r²SCAN on HSE06 geometries predicts that Hf substituting for Al complexed with Hf substituting for Al in sapphire (Al2O3) (charge state 0, S = 1, approximately Ci symmetry) (remark: the ground state is unsure) has a spin population summed over all Al atoms of 0.05 electrons, a spin population summed over all Hf atoms of 1.38 electrons and a spin population summed over all O atoms of 0.57 electrons.

r²SCAN on HSE06 geometries gives Ge substituting for Al complexed with Hf substituting for Al in Al1 N1 (+1 charge state, S = 1/2, symmetry close to C1) (remark: this charge is never the stable one) a spin population summed over all Al atoms of 0.14 electrons, a spin population summed over all Ge atoms of 0.23 electrons, a spin population summed over all Hf atoms of 0.18 electrons and a spin population summed over all N atoms of 0.45 electrons.

HSE06 gives Al substituting for Hf complexed with Si substituting for Hf in ordered Hf0.5Zr0.5O2 (space group Pc, monoclinic) (polar orthorhombic phase, alternating Hf/Zr (001) layers, charge state 0, S = 1/2, approximately C1 symmetry) (remark: a lower, rearranged state exists) a spin population summed over all Al atoms of -0.01 electrons, a spin population summed over all Hf atoms of 0.00 electrons, a spin population summed over all O atoms of 1.02 electrons, a spin population summed over all Si atoms of 0.00 electrons and a spin population summed over all Zr atoms of -0.01 electrons.